Computed values

Formula; System; Functional; Remark; Ru 3d5/2 core-level shift with respect to the substrate line [eV]; Ru 3d5/2 BE shift from the substrate line (initial-state part only) [eV]; Ru 3d5/2 XPS shift due to final-state effects, measured from the substrate's own peak [eV]
RuAl(110) (clean surface); "surface Ru atom (bonded to 6 Al and 4 Ru, and to N of the adsorbate; 0.3 Å above the adsorbate-free surface's top heavy atom; one of 2 alike) beside intact adsorbed ZrCp(NMe2)3, coverage 1.00 per nm²"; r²SCAN ΔSCF on r²SCAN+rVV10 geometries; its lab check passed, but had no case like this; 0.30; 0.35; -0.05